DFT results

Q: What does PBEsol give for InGa2N2Sb in P1 (remark: doubtful: it relaxed to a cell whose proportions differ from the given one's by over 8%)?
A: The N(E) within ~0.4 eV of E_F is 0.200 states/eV per atom.

Q: What does HSE06 give for Ag2 Ba1 Ca3 Ir2 N2 in Fmmm?
A: The N(E) within ~0.4 eV of E_F is 0.340 states/eV per atom, the maximum zone-centre vibrational frequency of the computational cell is 853.5 cm-1 and the formation energy referenced to the P4/mmm phases of Ba2IrAgN and Ca2IrAgN is 48.06 meV per atom.

Task: estimate the LDA result for B2 YIr.
Answer: N(E) within ~0.4 eV of E_F 0.424 states/eV per atom

Q: What does r2SCAN give for In1 Sc1 Te2 in Cm?
A: The N(E) within ~0.4 eV of E_F is 0.227 states/eV per atom.

Q: What does optPBE-vdW give for Ag1 Ni1 O2 in P2/m?
A: The N(E) within ~0.4 eV of E_F is 0.496 states/eV per atom.

Q: What does r2SCAN+rVV10 give for In1 Pd9 Sb2 in P-3m1?
A: The N(E) within ~0.4 eV of E_F is 0.361 states/eV per atom.

Task: estimate the HSEsol result for In2 Mg1 Pd3 in P-3m1.
Answer: N(E) within ~0.4 eV of E_F 0.283 states/eV per atom

Q: What does HSE06 give for Ta10 Ti1 Zr1 in C2/m?
A: The N(E) within ~0.4 eV of E_F is 1.109 states/eV per atom and the formation energy referenced to the Cmmm phases of TiTa5 and ZrTa5 is 5.244 meV per atom.

Q: What does HSE06 give for Fe2 Ge2 Y1 in I4/mmm (remark: doubtful: it relaxed to a cell whose proportions differ from the given one's by over 8%)?
A: The N(E) within ~0.4 eV of E_F is 0.277 states/eV per atom, the electron spin polarization in an energy window around E_F is -37.57 % and the largest on-site spin moment is 3.141 μ_B.

Q: What does rev-vdW-DF2 give for Ge1 Pd8 Sn1 in C2/m?
A: The N(E) within ~0.4 eV of E_F is 0.503 states/eV per atom.

Task: estimate the HSE06 result for C1 Mn4 N1 in Fdd2 (remark: doubtful).
Answer: N(E) within ~0.4 eV of E_F 0.328 states/eV per atom, electron spin polarization in an energy window around E_F -17.77 %, largest on-site spin moment 3.562 μ_B and formation energy referenced to the Pnnm phases of Mn2N and Mn2C 86.88 meV per atom

Task: estimate the LDA result for Al3 Mg2 Rh1 in P63/mmc.
Answer: N(E) within ~0.4 eV of E_F 0.378 states/eV per atom

Q: What does PBEsol give for Au3 Nb1 Ta1 in Cmcm?
A: The N(E) within ~0.4 eV of E_F is 0.687 states/eV per atom, the G_H is 60.81 GPa, the Hill-averaged Young's modulus is 165.4 GPa, the maximum zone-centre vibrational frequency of the computational cell is 198.5 cm-1, the formation energy referenced to the I4/mmm phases of Nb2Au3 and Ta2Au3 is -1.832 meV per atom and the Voigt-Reuss-Hill Poisson ratio ν_VRH is 0.360.

Q: What does PBEsol give for Cu1 Nb2 in P4/nmm?
A: The N(E) within ~0.4 eV of E_F is 0.764 states/eV per atom.

Q: What does PBEsol give for Co3 Cr1 Ta6 V2 in Immm?
A: The N(E) within ~0.4 eV of E_F is 0.896 states/eV per atom, the electron spin polarization in an energy window around E_F is 13.95 %, the G_H is 88.19 GPa, the Hill-averaged Young's modulus is 234.2 GPa, the maximum zone-centre vibrational frequency of the computational cell is 284.5 cm-1 and the largest on-site spin moment is 0.679 μ_B.

Task: estimate the N12 result for MoZr2N in C2/m.
Answer: N(E) within ~0.4 eV of E_F 0.723 states/eV per atom